{"compound": "CoTa2Si2", "space_group": "P4/mbm", "method": "PBEsol", "volume per atom [Å3/atom]": 14}
{"compound": "RhLiCs2F6", "space_group": "Fm-3m", "method": "LDA", "volume per atom [Å3/atom]": 14}
{"compound": "In5Co4Fe", "space_group": "P4/mmm", "system": "uniaxially strained by +1.6% along [110], zero transverse strain", "method": "PBEsol", "average DOS within approximately ±0.2 eV of the Fermi level [states/eV per atom]": 0.834, "spin polarization ratio near the Fermi energy [%]": -13.80, "maximum atom-resolved spin moment [Bohr magnetons]": 2.291, "total energy per atom referenced to zero strain [meV per atom]": 2.343, "tension-positive uniaxial stress [GPa]": 3.419}
{"compound": "CdMn2Ti", "space_group": "P4/mmm", "method": "WC", "remark": "doubtful", "average DOS within approximately ±0.2 eV of the Fermi level [states/eV per atom]": 0.788, "mean carrier speed at the Fermi energy [10⁵ m/s]": 2.277, "spin polarization ratio near the Fermi energy [%]": -80.13, "maximum atom-resolved spin moment [Bohr magnetons]": 2.390}